Simulation summary

r2SCAN meta-GGA run on wurtzite ZnO (10-10) slab, initially bare and then modified by exchanging O for 2 Cl (1.5 per nm²), recoil ejection of ZnCl from the surface, kick along the outward normal to the group ZnCl as a whole with ligands that it shared with its neighbours, which has 2 Zn-O, 1 Zn-Cl and 2 Cl-Zn bonds to the surface and whose Zn lies 2.85 Å below the highest atom, 1.34 nm² cell at 0 K finished: mean length of its Zn-O bonds to the surface (before the kick) = 1.94 Å, length of its Zn-Cl bond to the surface (before the kick) = 2.31 Å, mean length of its Cl-Zn bonds to the surface (before the kick) = 2.51 Å, Zn-Cl bond length within the group (before the kick) = 2.32 Å, total Bader charge of the group (before the kick) = 0.60 e, Bader charge of the kicked Zn (before the kick) = 1.21 e